Q: What does MACE-MPA-0 (machine-learned potential) give for Ti₂V₂Si₂C (Cm) (remark: doubtful: the cell and its end members may not have kept one structure)?
A: The formation energy referenced to the C2/m phases of Ti₂V₂C₃ and Ti₂V₂Si₃ is 97.65 meV/atom.

Q: What does r²SCAN give for Ti₂V₂SiC₂ (C2/m) (remark: doubtful: the cell and its end members may not have kept one structure)?
A: The formation energy referenced to the C2/m phases of Ti₂V₂C₃ and Ti₂V₂Si₃ is 182.9 meV/atom.